First-principles data

| Compound | Functional | Remark | Near-Fermi-level density of states (DOS, window half-width ≈ 0.2 eV) [states/eV per atom] |
|---|---|---|---|
| FeSi-type PtAl | DFT (r2SCAN) | doubtful | 0.161 |